crystal & method & remark & log10 of the rate constant of the forward reaction in s⁻¹ at 200 °C & log10 of the rate constant of the forward reaction in s⁻¹ at 300 °C & log10 of the rate constant of the forward reaction in s⁻¹ at 400 °C & log₁₀(k_−1/s⁻¹), reverse step, per site with θ = 1 for each reacting adsorbate, T = 300 °C \\
\hline
NH* → H* + N* on Ru(0001) & harmonic transition-state theory on rev-vdW-DF2 & this method missed its lab check on barriers & 3.3 & 5.1 & 6.4 & 2.5 \\
the reaction CH3C(C)N* → CH3CC* + N* on Mo(321) & harmonic transition-state theory on r2SCAN+rVV10//rev-vdW-DF2 & the same calculation in rev-vdW-DF2 missed its lab check on barriers & 3.5 & 5.1 & 6.3 & -3.8 \\